Simulation summary

S3 Se1 Zn4 (space group P-4m2), at p = 4 GPa by r2SCAN+D4+SOC => volume 19.2 Å³/atom
NbWRu6Si4 (space group I4/mmm), at 2 GPa by optPBE-vdW => volume 13.6 Å³/atom